Computed values

formula; space group; theory; hole effective mass mh* harmonically averaged over directions [m₀]; isotropic shear modulus μ (Hill approximation) [GPa]; Hill-averaged Young's modulus [GPa]; elastic stiffness c11 [GPa]; elastic stiffness c12 [GPa]
trigonal Sn2SiS3Se3; P3m1; rVV10; 0.630; 17.87; 46.02; 106.5; 38.15